First-principles data

With PBEsol on HSE06 geometries, we obtain for Li on Ga's site in beta-Ga2O3 [C2/m] (charge 0, spin 1, on the Ga site with 4 O at a mean 1.84 Å, about C1 symmetry, nucleus: Ga with 4 O at 1.82 to 1.89 Å, 3.54 Å from the atom with the most spin) (remark: the isotropic part lacks core polarization) an A_iso(⁶⁹Ga) of -36.0 MHz and a ⁶⁹Ga anisotropic hyperfine parameter b (A∥ = a + 2b) of 0.72 MHz. With HSE06, we obtain for Fe on Ga's site next to interstitial Li in wurtzite GaN [P63mc] (charge 0, spin 2, about Cs symmetry, nucleus: Ga with 4 N at 1.92 to 1.95 Å, 3.01 Å from the atom with the most spin) (remark: the isotropic part lacks core polarization) an A_iso(⁶⁹Ga) of 8.17 MHz and a ⁶⁹Ga anisotropic hyperfine parameter b (A∥ = a + 2b) of 0.77 MHz.